Calculated properties

DFT-LDA run on rutile TiO2 with 2 Ti replaced by Y and 1 oxygen vacancy in a supercell of 8 formula units, MoO2-clamped (110) epitaxial film, most stable arrangement identified, space group C2, ideal rutile axis convention with a ≤ b (remark: the same calculation in r2SCAN+rVV10 missed its lab check; the rutile cell is partly reconstructed; functionals give different space groups; for one orientation of the dopants; r2SCAN+rVV10 missed a lab check of how strain shifts anatase's soft mode; undoped rutile TiO2 comes out much too soft) finished: soft phonon frequency for polarization along a = 115 cm⁻¹, soft-mode wavenumber along b = 115 cm⁻¹, frequency of the soft mode polarized along c = 276 cm⁻¹, soft-mode fraction of the ionic dielectric constant along a = 0.28, soft-mode fraction of the ionic dielectric constant along b = 0.28, soft-mode fraction of the ionic dielectric constant along c = 0.10
DFT-LDA run on La/V co-substituted anatase TiO2 with 1 La and 1 V on the Ti sublattice per 8 f.u., most stable configuration found, fully relaxed cell, Cm symmetry, parent anatase axes a ≤ b (remark: the same calculation in r2SCAN+rVV10 missed its lab check; functionals give different space groups; the cell is polar, so this may be a frozen ferroelectric's response) finished: soft phonon frequency for polarization along a = 80 cm⁻¹, soft-mode wavenumber along b = 75 cm⁻¹, frequency of the soft mode polarized along c = 205 cm⁻¹, soft-mode fraction of the ionic dielectric constant along a = 0.16, soft-mode fraction of the ionic dielectric constant along b = 0.34, soft-mode fraction of the ionic dielectric constant along c = 0.21
DFT-LDA run on Al-substituted anatase TiO2 with 2 Al on the Ti sublattice and 1 vacancy on the O sublattice per 8 f.u., lowest arrangement found, (101) film at 0% biaxial strain, space group P-1, the ideal anatase cell's axes (remark: the same calculation in r2SCAN+rVV10 missed its lab check; the anatase cell is partly reconstructed; for one orientation of the dopants; its symmetry isn't settled; r2SCAN+rVV10 missed a lab check of how strain shifts anatase's soft mode) finished: soft phonon frequency for polarization along a = 17 cm⁻¹, soft-mode wavenumber along b = 127 cm⁻¹, frequency of the soft mode polarized along c = 91 cm⁻¹, soft-mode fraction of the ionic dielectric constant along a = 0.11, soft-mode fraction of the ionic dielectric constant along b = 0.12, soft-mode fraction of the ionic dielectric constant along c = 0.12
DFT (PBEsol) run on Si-doped anatase TiO2 (1 Si replacing Ti per 8 f.u.), P-42m phase under -2% (001) epitaxial strain, crystallographic axes of ideal anatase chosen so that a ≤ b (remark: the same calculation in r2SCAN+rVV10 missed its lab check; r2SCAN+rVV10 missed a lab check of how strain shifts anatase's soft mode) finished: soft phonon frequency for polarization along a = 268 cm⁻¹, soft-mode wavenumber along b = 268 cm⁻¹, frequency of the soft mode polarized along c = 233 cm⁻¹, soft-mode fraction of the ionic dielectric constant along a = 0.23, soft-mode fraction of the ionic dielectric constant along b = 0.23, soft-mode fraction of the ionic dielectric constant along c = 0.11
DFT-LDA run on rutile-phase TiO2 containing 1 Al in place of Ti and 1 F in place of O per 8 formula units, film orientation: (101), in-plane lattice: clamped to RuO2, space group: P1, configuration: lowest in energy found, axes: ideal rutile cell (remark: the same calculation in r2SCAN+rVV10 missed its lab check; for one orientation of the dopants; r2SCAN+rVV10 missed a lab check of how strain shifts anatase's soft mode; undoped rutile TiO2 comes out much too soft) finished: soft phonon frequency for polarization along a = 68 cm⁻¹, soft-mode wavenumber along b = 68 cm⁻¹, frequency of the soft mode polarized along c = 128 cm⁻¹, soft-mode fraction of the ionic dielectric constant along a = 0.19, soft-mode fraction of the ionic dielectric constant along b = 0.15, soft-mode fraction of the ionic dielectric constant along c = 0.52
r²SCAN+rVV10 run on rutile TiO2 codoped with 1 Al_Ti and 1 Ta_Ti per 8 f.u., lowest-energy configuration found, (001) film under -2% biaxial strain, space group Cm, ideal rutile axes with a ≤ b (remark: this method missed its lab check; the cell is polar, so this may be a frozen ferroelectric's response; r2SCAN+rVV10 missed a lab check of how strain shifts anatase's soft mode; undoped rutile TiO2 comes out much too soft) finished: soft phonon frequency for polarization along a = 115 cm⁻¹, soft-mode wavenumber along b = 115 cm⁻¹, frequency of the soft mode polarized along c = 134 cm⁻¹, soft-mode fraction of the ionic dielectric constant along a = 0.39, soft-mode fraction of the ionic dielectric constant along b = 0.39, soft-mode fraction of the ionic dielectric constant along c = 0.11
DFT-LDA run on rutile TiO2 with 2 Al for Ti and 1 O vacancy in 16 formula units, lowest arrangement found, (110) film at +2% biaxial strain, space group Cm, the ideal rutile cell's axes a ≤ b (remark: the same calculation in r2SCAN+rVV10 missed its lab check; the rutile cell can't hold a distortion that may lower it; for one orientation of the dopants; the cell is polar, so this may be a frozen ferroelectric's response; r2SCAN+rVV10 missed a lab check of how strain shifts anatase's soft mode; undoped rutile TiO2 comes out much too soft) finished: soft phonon frequency for polarization along a = 39 cm⁻¹, soft-mode wavenumber along b = 39 cm⁻¹, frequency of the soft mode polarized along c = 79 cm⁻¹, soft-mode fraction of the ionic dielectric constant along a = 0.77, soft-mode fraction of the ionic dielectric constant along b = 0.77, soft-mode fraction of the ionic dielectric constant along c = 0.38
r²SCAN+rVV10 run on anatase TiO2 with 1 Sc for Ti and 1 interstitial Li in 8 formula units, lowest arrangement found, stress-free, space group P1, the ideal anatase cell's axes a ≤ b (remark: this method missed its lab check; functionals give different space groups; the cell is polar, so this may be a frozen ferroelectric's response) finished: soft phonon frequency for polarization along a = 60 cm⁻¹, soft-mode wavenumber along b = 31 cm⁻¹, frequency of the soft mode polarized along c = 322 cm⁻¹, soft-mode fraction of the ionic dielectric constant along a = 0.19, soft-mode fraction of the ionic dielectric constant along b = 0.79, soft-mode fraction of the ionic dielectric constant along c = 0.33
DFT (PBEsol) run on Ruddlesden-Popper Sr5Ti4O13, (001) film at +0.5% biaxial strain, space group Cc, the ideal Ruddlesden-Popper cell's axes a ≤ b (remark: the same calculation in r2SCAN+rVV10 missed its lab check; functionals disagree on whether it's polar; the cell is polar, so this may be a frozen ferroelectric's response; r2SCAN+rVV10 missed a lab check of how strain shifts anatase's soft mode) finished: soft phonon frequency for polarization along a = 37 cm⁻¹, soft-mode wavenumber along b = 37 cm⁻¹, frequency of the soft mode polarized along c = 169 cm⁻¹, soft-mode fraction of the ionic dielectric constant along a = 0.12, soft-mode fraction of the ionic dielectric constant along b = 0.12, soft-mode fraction of the ionic dielectric constant along c = 0.10
DFT (PBEsol) run on Ruddlesden-Popper Sr2TiO4 with 2 Al for Ti and 1 O vacancy in 4 formula units, lowest arrangement found, stress-free, space group Cmmm, the ideal Ruddlesden-Popper cell's axes a ≤ b (remark: the same calculation in r2SCAN+rVV10 missed its lab check) finished: soft phonon frequency for polarization along a = 132 cm⁻¹, soft-mode wavenumber along b = 132 cm⁻¹, frequency of the soft mode polarized along c = 231 cm⁻¹, soft-mode fraction of the ionic dielectric constant along a = 0.68, soft-mode fraction of the ionic dielectric constant along b = 0.64, soft-mode fraction of the ionic dielectric constant along c = 0.11
r²SCAN+rVV10 run on rutile-phase TiO2 containing 2 Sc in place of Ti and 2 F in place of O per 8 formula units, energetically most favorable arrangement found, stress-free (P1), referred to the ideal rutile cell with a ≤ b (remark: this method missed its lab check; the cell is polar, so this may be a frozen ferroelectric's response; undoped rutile TiO2 comes out much too soft) finished: soft phonon frequency for polarization along a = 88 cm⁻¹, soft-mode wavenumber along b = 88 cm⁻¹, frequency of the soft mode polarized along c = 266 cm⁻¹, soft-mode fraction of the ionic dielectric constant along a = 0.15, soft-mode fraction of the ionic dielectric constant along b = 0.12, soft-mode fraction of the ionic dielectric constant along c = 0.31
r²SCAN+rVV10 run on rutile TiO2 with 2 Ti replaced by Y and 1 oxygen vacancy in a supercell of 8 formula units, lowest-energy configuration found, (001) film under -2% biaxial strain, space group Imm2, ideal rutile axes with a ≤ b (remark: this method missed its lab check; r2SCAN+rVV10 missed a lab check of how strain shifts anatase's soft mode; undoped rutile TiO2 comes out much too soft) finished: soft phonon frequency for polarization along a = 43 cm⁻¹, soft-mode wavenumber along b = 43 cm⁻¹, frequency of the soft mode polarized along c = 72 cm⁻¹, soft-mode fraction of the ionic dielectric constant along a = 0.39, soft-mode fraction of the ionic dielectric constant along b = 0.39, soft-mode fraction of the ionic dielectric constant along c = 0.27